Computed values

La on In's site in bixbyite In2O3 (space group Ia-3) (C2-symmetric In site, neutral) was studied in HSE06, where its distance from La to O (the 2 nearest O) equals 2.29 Å, its stretching force constant between La and O (the 2 nearest O) equals 6.2 eV/Å², its distance from La to O (the 3rd to 4th nearest O) equals 2.36 Å, its stretching force constant between La and O (the 3rd to 4th nearest O) equals 4.9 eV/Å², its distance from La to O (the 5th to 6th nearest O) equals 2.41 Å and its stretching force constant between La and O (the 5th to 6th nearest O) equals 3.6 eV/Å². Within HSE06, lanthanum replacing hafnium in baddeleyite-type HfO2 (in the q = -1 charge state) is found to have a distance from La to O (the nearest O) of 2.22 Å, a stretching force constant between La and O (the nearest O) of 8.4 eV/Å², a distance from La to O (the 2nd nearest O) of 2.24 Å, a stretching force constant between La and O (the 2nd nearest O) of 7.2 eV/Å², a distance from La to O (the 3rd nearest O) of 2.29 Å and a stretching force constant between La and O (the 3rd nearest O) of 6.6 eV/Å².